Simulation summary

RuCaF₆ [C2/m] | r²SCAN+rVV10 | quadrupole coupling size (Ru) 242 MHz | highest NQR line (Ru) 72.4 MHz
IrSe₂F [C2/m] | DFT-HSE06 | calculated least direct gap 1.42 eV | calculated band gap with spin-orbit coupling 1.13 eV | calculated least direct gap with spin-orbit coupling 1.39 eV
SrBa₃S₄ [P4/mmm] | r²SCAN+rVV10 | electrons per atom (filled shells, Ba 5p) 6.0 | band centre from the valence band top (filled shells, Ba 5p) -11.45 eV | electrons per atom (filled shells, S 3p) 5.5 | band centre from the valence band top (filled shells, S 3p) -0.84 eV
CuUAs₂ [P4/nmm] | DFT-r2SCAN | band centre from the Fermi level (filled shells, As 4s) -11.41 eV | electrons per atom (filled shells, As 4p) 3.5 | band centre from the Fermi level (filled shells, As 4p) -3.66 eV
C₁₆H₁₂BrMnN₂O₃S [P1̄] | r²SCAN+rVV10 | hole mass (at 2° from a) 1.5 m_e | hole mass (at 18° from c) 39 m_e
PtVZr₂ [P4/mmm] | DFT-r2SCAN | mean spins with what they induce (V) 1.71 μB
RbO₂H₂F [P4̄2₁m] | DFT-r2SCAN | hole mass (in the ab plane) 11 m_e | hole mass (along c) 29 m_e
AgMg₂Ge₂ [P4/mbm] | DFT-r2SCAN | reflectance (450 nm) 57 % | reflectance (550 nm) 48 % | reflectance (633 nm) 52 % | reflectance (650 nm) 55 %